Simulation summary

## A15 V3Pd, Mo replacing vanadium (Mo_V), 1 in 24
HSE results
substitutional energy: 0.37 eV

## BaSrZn2SiSn (P3m1), neutral Zn interstitial, 24-atom cell
HSE results
DOS within ~0.4 eV of EF: 0.252 states/eV per atom